Calculated properties

Task: estimate the HSE06 ΔSCF on r²SCAN+rVV10 geometries result for a surface O atom (bonded to Si, and to Si of the adsorbate; 0.1 Å above the adsorbate-free surface's top heavy atom) beside the adsorbed product of the step O-SiH(NMe2)2* + NH3 → O-SiH(NH2)(NMe2)* + HNMe2 (earlier: SiH(NMe2)3 binds at O-H and loses NMe2 as HNMe2) on α-cristobalite SiO₂(101) surface with 4.9 single silanol groups per nm² (θ = 0.61 nm⁻²) (remark: its lab check passed, but had no case like this; the product may have lower forms).
Answer: O 1s binding energy (referenced to the vacuum level of the adsorbate-free surface, calibrated to one measured line) 537.91 eV and ΔEB(O 1s) relative to the substrate line -0.04 eV

Q: What does PBEsol ΔSCF on r²SCAN+rVV10 geometries give for a surface O atom (bonded to 3 Hf, and to Zr of the adsorbate; 0.5 Å below the adsorbate-free surface's top heavy atom; one of 2 alike) beside the adsorbed product of the step Zr(NMe2)4 → Zr(NMe2)3* + NMe2* on pristine (1̄11) facet of m-HfO₂ (θ = 0.76 nm⁻²) (remark: its lab check passed, but had no case like this; the product may have lower forms)?
A: The O 1s binding energy (referenced to the vacuum level of the adsorbate-free surface, calibrated to one measured line) is 535.63 eV and the ΔEB(O 1s) relative to the substrate line is -0.03 eV.

Q: What does HSE06 ΔSCF on r²SCAN+rVV10 geometries give for a surface O atom (bonded to 2 Al, and to Ti of the adsorbate; 0.2 Å above the adsorbate-free surface's top heavy atom) beside intact adsorbed TiCl4 on bare a-Al₂O₃ surface (θ = 0.90 nm⁻²) (remark: its lab check passed, but had no case like this; one small patch, and a learned potential made the glass; at best metastable, as a reacted form is lower)?
A: The O 1s binding energy (referenced to the vacuum level of the adsorbate-free surface, calibrated to one measured line) is 536.84 eV and the ΔEB(O 1s) relative to the substrate line is 0.02 eV.

Task: estimate the PBEsol ΔSCF on r²SCAN+rVV10 geometries result for a surface O atom (bonded to H and 3 Zn; donating an H bond to O; 1.8 Å below the adsorbate-free surface's top heavy atom) beside reacted acetylacetone (enol) (split into C5H7O2 (on Zn) and H (on O)) on wurtzite ZnO(101̄0) face after fluorination to 11.9 F atoms per nm² (θ = 0.75 nm⁻²) (remark: its lab check passed, but had no case like this; the surface is metastable, as it has a lower form; other products may be lower).
Answer: O 1s binding energy (referenced to the vacuum level of the adsorbate-free surface, calibrated to one measured line) 538.39 eV and ΔEB(O 1s) relative to the substrate line 1.20 eV